[r2SCAN] SnGe3 (space group P-4m2): C11 = 123 GPa, C12 = 18.8 GPa, C13 = 40.0 GPa, C33 = 105 GPa, C44 = 52.7 GPa, C66 = 31.6 GPa
[r2SCAN+U] Rb2Ni(SeO4)2·6H2O (space group P21/c): C46 = 0.3 GPa
[r2SCAN] Zr4GaGe (space group I422): C11 = 196 GPa, C12 = 69.3 GPa, C13 = 81.0 GPa, C33 = 219 GPa, C44 = 98.0 GPa, C66 = 72.1 GPa
[r2SCAN] IrAgZn2 (space group P4/mmm): C11 = 214 GPa, C12 = 106 GPa, C13 = 132 GPa, C33 = 143 GPa, C44 = 78.9 GPa, C66 = 89.7 GPa
[r2SCAN+rVV10] Sn4TeSe4 (space group I4/m): C11 = 78.7 GPa, C12 = 25.3 GPa, C13 = 24.1 GPa, C33 = 99.7 GPa, C44 = 12.8 GPa, C66 = 15.1 GPa
[r2SCAN] β-CdP2 (space group P43212): C11 = 90.3 GPa, C12 = 45.6 GPa, C13 = 45.9 GPa, C33 = 106 GPa, C44 = 31.0 GPa, C66 = 41.4 GPa
[r2SCAN] Hf4AgAuN2 (space group Amm2): C44 = 38.9 GPa, C55 = 108 GPa, C66 = 105 GPa
[r2SCAN+rVV10] C7H9NO2 (space group P-1): C24 = -0.4 GPa, C25 = -0.9 GPa, C26 = 0.1 GPa, C34 = 5.2 GPa, C35 = 3.1 GPa, C36 = -3.1 GPa